DFT results

Task: estimate the DFT-r2SCAN result for a neutral N monovacancy (V_N) in MnU₄N₈ (No. 139) (N-rich).
Answer: formation energy 0.89 eV

Task: estimate the a search for hops corrected in HSE06 (with a learned potential, which alone relaxed some or all structures) result for alpha-Al2O3 (R-3c) (ion: Cu, by: interstitial, directions: 1).
Answer: migration barrier for interstitial Cu along the easiest path, by HSE06 1.85 eV

Task: estimate the DFT-r2SCAN result for Nb₅N₈ (100) (No. 35).
Answer: work function 4.24 eV

Task: estimate the r2SCAN+rVV10 result for Pb₂(BF₄)F₃ (No. 2).
Answer: formation energy -2.83 eV per atom

Q: What does DFT-r2SCAN give for cubic BaFeO₃?
A: The density is 6.55 g/cm³, the energy above competing phases is 67 meV/atom, the cohesive energy is 5.24 eV/atom and the states at Fermi level is 0.11 per eV per atom.
When BaFeO3 (perovskite type) is measured, the density is 6.303 g/cm³ (X-ray cell volume).

Task: estimate the DFT-r2SCAN result for LaY₇O₁₂ (011) (No. 15).
Answer: semilocal electron affinity 1.34 eV and semilocal ionisation energy 5.98 eV

Task: estimate the DFT-HSE06 result for Hf₂Al₄C₅ (No. 166).
Answer: formation energy -0.48 eV per atom

Q: What does DFT-r2SCAN give for Al₂TiN₄H₂ (No. 166)?
A: The density is 3.06 g/cm³ and the cohesive energy is 5.16 eV/atom.